| compound | symmetry | case | theory | result | lab value |
|---|---|---|---|---|---|
| KCuH2 | C2/m | - | M06 | computed minimum vertical band gap 3.561 eV | - |
| Ba2MgSb2 | Cmc21 | - | r2SCAN+D3(BJ) | computed minimum vertical band gap 1.290 eV | - |
| monoclinic AlPbAgTe₃ | Cm, #8 | constrained to the AgCdAlTe₃ lattice | PBEsol+U | computed minimum vertical band gap 0.824 eV | - |
| orthorhombic Mg₂CaSe₃ | Immm, #71 | - | evGW0@r2SCAN | computed minimum vertical band gap 3.774 eV | - |
| HfSH2 | I4mm | - | LDA+SOC | computed minimum vertical band gap 1.090 eV | - |
| monoclinic GeClBr | C2/m, #12 | under 2 GPa pressure | HSE06 | computed minimum vertical band gap 3.102 eV | - |
| monoclinic RbSbO₂ | C2/c, #15 | - | HSE06 | computed minimum vertical band gap 3.300 eV | - |
| CdLuAlSe3Te | P1 | - | r2SCAN+rVV10+SOC | computed minimum vertical band gap 2.200 eV | - |
| tetragonal PbSiS₄ | I4̄, #82 | constrained to the GeSiS₄ lattice | HSE06 | computed minimum vertical band gap 2.020 eV | - |
| trigonal PtZr₂S₆ | P3̄m1, #164 | uniaxial [11̄00] strain of +3% | HSE06+D3 | computed minimum vertical band gap 1.962 eV; energy relative to the unstrained structure 8.582 meV atom⁻¹; uniaxial normal stress (compression negative) 4.373 GPa | - |
| rhombohedral ordered In₀.₆₂₅Ga₀.₃₇₅P | R3m, #160 | - | PBEsol | computed minimum vertical band gap 0.592 eV | - |
| Ca2LaNbO6 | R-3 | - | HSE06 | computed minimum vertical band gap 5.146 eV | - |
| tetragonal GaFrO₂ | I4̄2d, #122 | (001) biaxial strain, ε = -3.6% | HSE06 | computed minimum vertical band gap 4.603 eV | - |
| tetragonal Mg₃SrS₄ | P4/mmm, #123 | - | HSE06 | computed minimum vertical band gap 3.254 eV | - |
| orthorhombic Al₂BAs₃ | Imm2, #44 | (100) biaxial strain, ε∥ = +1%, ε⊥ = 0 | PBEsol | computed minimum vertical band gap 0.904 eV | - |
| orthorhombic Ga₂Se₃ | Imm2, #44 | constrained to the Ga₂S₃ lattice | HSE06 | computed minimum vertical band gap 1.919 eV | unstrained Ga2Se3 (α, sphalerite, F-43m): smallest direct gap = 2.1 eV |